DFT results

Compound  System  Functional  Remark  Length of the breaking Ru-C bond in the transition state [Å]  Modulus of the imaginary harmonic frequency of the transition structure on a rigid slab [cm⁻¹]  net Bader charge on the adsorbate in the activated complex [e]  ZPVE correction to the forward barrier height [eV]
the reaction Ru(EtCp)2* → Ru(EtCp)* + (EtCp)* on Ru(0001) precovered with 10.1 H per nm²  1.59 nm² cell  rev-vdW-DF2  the search may have missed a lower arrangement of the layer; DFT didn't follow the whole path  2.13  79  -0.11  -0.12